First-principles data

DFT-r2SCAN predicts that La2Ni2Ga [P4/mbm] (remark: elastically unstable) has a density of 7.30 g/cm³.

r2SCAN+U+rVV10 gives TlHgV2Br8 [P1] a mean electron mass of 2.20 electron masses.